First-principles data

the reaction AlCl2(AsH3)(g) + e⁻ → AlCl2(g) + AsH3⁺(g) + 2e⁻ was studied in r²SCAN-D4//ωB97X-D3(BJ) (remark: not checked against measurements), where its 0 K thermochemical threshold energy equals 10.16 eV. Ru(Hf) in HfSiO4 (I4_1/amd) was studied in HSE (remark: less sure for a partly filled d or f shell; the host's gap may be too narrow), where its (-2/-1) double acceptor level above the valence band equals 4.56 eV, its (-2/-1) double acceptor level below the conduction band equals 2.66 eV, its (-4/-2) transition level above the valence band equals 6.28 eV and its (-4/-2) transition level below the conduction band equals 0.93 eV. Within HSE06 ΔSCF, a Si atom (bonded to 3 O at 1.64 Å and 1 Si at 2.43 Å; 1.4 Å into the amorphous SiO2 from the interface) in a stack of SiO2 on (001) silicon (model 3) (remark: atoms' shifts narrowly missed their lab check; one small model of the interface; the frozen core made Si's shifts 12% too large in test molecules; includes this model's interface dipole) is found to have a Si 2p binding energy shift relative to the average inside the Si layer of 3.12 eV. The reaction O-H* + Hf(NMe2)4 → O-Hf(NMe2)3* + HNMe2 (Hf(NMe2)4 = tetrakis(dimethylamido)hafnium) on β-Si3N4(0001) with 6.0 OH and 6.0 NH per nm² (1.50 nm² cell, gas at 10 Pa) was studied in transition-state theory on HSE06-D3(BJ)//r²SCAN+rVV10 (remark: r2SCAN+rVV10 missed its lab check on sticking probabilities; a lower path may exist; the slab has a lower form), where its log10(k_rev/s⁻¹) at 250 °C equals 7.6 and its log10 of the reaction probability per surface collision at 250 °C equals 0.0. HF adsorbed on hydroxylated rutile SnO2(110), with 4.7 terminal OH and 4.7 bridging OH per nm² (coverage 0.78 per nm², intact) was studied in rev-vdW-DF2//r²SCAN+rVV10 (remark: not checked against measurements; partly dissociated, with a bond stretched by over 18%; depends on the slab's thickness), where its binding energy to the surface (negative if bound) equals -0.63 eV. Within one-shot HSE06 on r²SCAN+rVV10 orbitals and geometries, a substrate-free ultrathin film of anatase-type TiO2 (parent space group I41/amd, (101) orientation, 4 cation layers) (2×1 cell, with 2 × (O replaced by 2 F) on each face per 39 Å² cell) (remark: this method missed its lab check; the k-mesh can miss a band edge) is found to have an IE from the bulk valence band edge (two-face mean) of 10.24 eV. Within r²SCAN with HSE06 band edges, As(O) in zincite (ZnO) (dopant-favourable growth limit, (Δμ_As, Δμ_O) = (-0.22, -3.06) eV with respect to the elements) (remark: an unsure finite-size correction; not checked against measurements) is found to have an E_f(q = +3, EF = E_VBM) of -0.51 eV. cyclo-CH2CH2CH2CHCH_ads at the Co(0001) surface was studied in RPBE//rev-vdW-DF2 (remark: the same calculation in rev-vdW-DF2 missed its lab check), where its ΔE_ads (negative for stable adsorption) equals 0.20 eV and its formation energy w.r.t. CH4(g) + H2(g) equals 5.58 eV. Within rev-vdW-DF2, the reaction Ir(EtCp)(chd)* → Ir(EtCp)* + chd* on Ir(111) precovered with 1.2 (EtCp) per nm² (1.61 nm² cell, chd: 1,3-cyclohexadiene) (remark: this method missed its lab check on clean surfaces' barriers; the clean surface's value is doubtful; it binds differently on the clean surface) is found to have a coverage-induced shift of the transition-state energy from its clean-surface value, both relative to the gas phase of 2.30 eV. Within r²SCAN+rVV10, the reaction 1/2 Cl2(g) → Cl(surface) on Al(111) surface carrying 4.8 adsorbed chlorine atoms per nm², with no termination before adsorption (A = 0.83 nm² per surface cell) (remark: this method missed its lab check; a rebuilt layer, which a real surface needn't reach) is found to have a coverage-averaged reaction energy, 0 → this coverage of -2.27 eV and a mean energy change of the reaction on going from 3.6 nm⁻² to this coverage of -2.51 eV. Mo(i) in Mo3Al intermetallic (Pm-3n) was studied in LAK + defect scattering theory (remark: not checked against measurements), where its residual resistivity per atomic percent in the dilute limit equals 70.2 μΩ cm per at.%. A Hf atom (bonded to 4 O, and to O of the surface) of intact adsorbed Hf(OiPr)4 on α-cristobalite SiO2(101) with 4.9 Q³ silanols/nm² (surface concentration Γ = 0.61 nm⁻²) was studied in PBEsol ΔSCF on r²SCAN+rVV10 geometries (remark: not checked against measurements; at best metastable, as a reacted form is lower; less sure for a transition metal in a compound), where its core-level Hf 4f7/2 binding-energy shift (relative to Hf bonded to 4 O in gaseous Hf(OiPr)4) equals 0.08 eV. the reaction MoHCp(CO)3(g) + 5/2 HCHO(g) → Mo(s) + 5/2 C2H2(g) + 11/2 CO(g) + 3 H2(g) was studied in RPBE//rev-vdW-DF2 (remark: this method missed its lab check, putting depositions too far uphill), where its electronic reaction energy ΔEr equals 8.18 eV, its reaction free energy at 200 °C with each gas at 1 bar equals 2.22 eV, its reaction free energy at 300 °C with each gas at 1 bar equals 1.15 eV and its reaction free energy at 400 °C with each gas at 1 bar equals 0.07 eV. An O atom (bonded to 2 In and 1 Zn at 1.89 to 2.06 Å) in amorphous multicomponent oxide with In, Ga and Zn cations in a mole ratio of 2:2:1 (quenched structure 6, no defects) was studied in HSE06 on r²SCAN geometries (remark: such values missed their lab check; a learned potential made the glass), where its ¹⁷O quadrupolar coupling constant C_Q equals 5.71 MHz. Within ωB97X-D3(BJ), gaseous GeCl3(NSi2H6) (name: trichloro(disilylamino)germane) is found to have a zero point energy (ZPE) of 1.712 eV. An O atom (bonded to 1 In, 1 Ga and 1 Zn; 3.05 Å from the defect) at interstitial H (charge -1; as H on metal; nearest metals Zn at 1.6 Å, Zn at 1.7 Å, Ga at 2.5 Å, Ga at 2.8 Å and In at 3.5 Å) in amorphous InGaZnO4 (a-InGaZnO4) was studied in r²SCAN (remark: such values missed their lab check; a learned potential made the glass; usually not the lowest form at this charge; includes a lasting rearrangement of the glass), where its ¹⁷O quadrupolar coupling constant C_Q equals 3.78 MHz and its ηQ equals 0.18. the gas-phase dissociation La(tBu)Cl2⁺ (rearranged) → La(tBu)Cl + Cl⁺ was studied in ωB97M-V//ωB97X-D3(BJ) (remark: not checked against measurements), where its ΔE_diss(0 K) equals 11.52 eV. Within r²SCAN+rVV10, the reaction SiMe3Cl → SiMe3* + Cl* (dissociative adsorption) on bare Al2O3(0001) (α phase) (lateral cell area of 1.37 nm²) is found to have a Si-O bond length of the newly formed bond in the product of 1.77 angstrom and a Cl-Al bond length of the newly formed bond in the product of 2.14 angstrom. Within PBE0-D3(BJ), gaseous SnCl3(OH) is found to have a Sn-Cl bond distance, center to ligand of 2.291 angstrom, a Sn-O bond distance, center to ligand of 1.935 angstrom, a q_IAO of the central Sn of 1.46 e and a q_Bader(Sn), central atom of 2.18 e. A Zn atom (bonded to 4 O; 2.31 Å from the defect) at interstitial H (charge -1; as a hydroxyl; nearest metals Zn at 2.3 Å, Zn at 2.4 Å, In at 2.5 Å, In at 2.7 Å and In at 3.3 Å) in amorphous multicomponent oxide with In, Ga and Zn cations in a mole ratio of 2:1:2 was studied in HSE06 on r²SCAN geometries (remark: such values missed their lab check; a learned potential made the glass; metals trap two of the electrons, and in HSE06 such forms are almost never as stable as charge +1; includes a lasting rearrangement of the glass; the sign means little, as η is near 1), where its ⁶⁷Zn C_Q equals 21.7 MHz. oxygen vacancy in amorphous mixed In–Zn oxide, metal ratio In:Zn = 1:5 (150-atom model no. 2, EF = E_CBM, chemical potential from ½O2) was studied in DD-PBE0 (remark: a learned potential made the glass; not checked against measurements), where its lowest defect formation energy over all sites, charge state +2 equals 2.04 eV and its lowest defect formation energy over all sites, charge state 0 equals 2.61 eV. Ni(CO)4_ad on the NiAl(110) facet terminated by both Al and Ni and already bearing C2H5 at a surface density of 4.3 nm⁻² (lateral cell area: 0.94 nm²) was studied in optB88-vdW//rev-vdW-DF2 (remark: the same calculation in rev-vdW-DF2 missed its lab check on clean surfaces; it binds differently on the clean surface), where its change in E_ads with respect to the pristine surface (positive = less strongly bound) equals 0.26 eV. Within r²SCAN+rVV10, a 4-atom Rh cluster on TiN(111) capped by 1 ML NH occupying the N sites of the following layer (most stable isomer lying flat on the surface) (remark: an idealized termination; the flat form isn't level) is found to have a shortest Rh-Rh internuclear distance in the cluster of 2.38 angstrom, a shortest interatomic distance to N in the surface of 1.97 angstrom, a sum of the Bader charges of the cluster atoms of 0.52 e, a Σm_Hirshfeld over the cluster atoms (spin only) of 0.0 μ_B and an adhesion energy of the cluster to the support, without cluster relaxation energy (positive = attractive) of 4.12 eV. Cl(As) in cubic BAs was studied in r²SCAN with HSE06 band edges, where its (+1/+2) double donor level above the valence band equals 0.33 eV and its (+1/+2) double donor level below the conduction band equals 1.49 eV. Within ωB97X-D3(BJ), gaseous WF5(NHMe)⁻ (doublet, anion of: pentafluoro(methylamido)tungsten) is found to have a distance from the W centre to the nearest ligand F atom of 1.889 angstrom, a longest center-to-ligand W–F distance of 1.967 angstrom, a W-N internuclear distance of 1.953 angstrom, a narrowest F–W–F angle of 86 °, a maximum F-W-F angle of 177 ° and a minimum F-W-N angle of 87 °. Nd-doped monoclinic ZrO2 (P21/c) with Nd on 6.25% of cation sites and charge-compensating vacancies on 1.56% of O sites (epitaxially strained to the (001) plane of the polar phase at +2% biaxial strain, in its own lowest-energy orientation, single Zr30Nd2O63 SQS) was studied in r²SCAN+rVV10, where its mass per unit volume equals 5.845 g/cm^3 and its effective infrared-active mode frequency equals 336 cm-1. Mg2Rh5GeB2 (P4/mbm) (r2SCAN structure) was studied in HSE, where its ⟨vF⟩ equals 5.94 ×10⁵ m/s. Within r²SCAN+rVV10//rev-vdW-DF2, the reaction SiH2F* → SiH2* + F* on Si-terminated C49-TiSi2(021) (axes a < c < b) (remark: the same calculation in rev-vdW-DF2 missed its lab check) is found to have an ETS − EIS, with the adsorbed reactant as initial state of 0.87 eV. Within RPBE on rescaled PBEsol geometries, a freestanding 0.4-nm-thick (110)-oriented thin film of CoAl intermetallic (Pm-3m) (2-layer slab) (remark: functionals differ widely on its moments) is found to have a DOS at EF of 1.22 states/(eV atom). Within ωB97M-V/C-PCM//B3LYP-D4, the aqueous cleavage of the Si-O bond of Si(CH3)3-OSiH3 (a cluster model of a low-k organosilicate) by water (helped by NH4⁺) (direct mechanism with no adduct intermediate, 3 additional explicit waters, etchant concentration 1 mol/L) (remark: this method missed its lab check) is found to have a G(reactant complex) − G(separated reactants) at 25 °C of 38.7 kJ mol⁻¹, a Gibbs energy of the transition state relative to the separated reactants (Si-O forms, Si-O breaks and H transfer, 25 °C) of 124.9 kJ/mol and a G_rel of the product complex (25 °C, reference: infinitely separated reactants) of 43.1 kJ mol⁻¹. Within rev-vdW-DF2//r²SCAN+rVV10, MoCl5 adsorbed on a full inhibitor layer of butylphosphonic acid (bound by BuPO3H2 → PC4H10O3* + ½ H2; 5.7 per nm²) on bare (0001) face of ruthenium (slab cell with a surface area of 1.57 nm²) (remark: not checked against measurements; the adsorbed precursor is ionized, so this holds only at about one per cell; the reference layer relaxed to a lower form) is found to have an energy change on adsorption of the intact molecule (negative if bound) of -1.48 eV. An ordered monolayer of the phosphonic acid C10H6F17O3P (R-PO(OH)2 → RPO3H* + ½ H2, R = 1H,1H,2H,2H-perfluorodecyl) on Cu(111) (clean surface) (coverage 2.6 molecules nm⁻², 1 per surface cell) was studied in rev-vdW-DF2 (remark: this kind of calculation missed its lab check; such tilts were far too large), where its θ_tilt of the chains (vs surface normal) equals 46 °.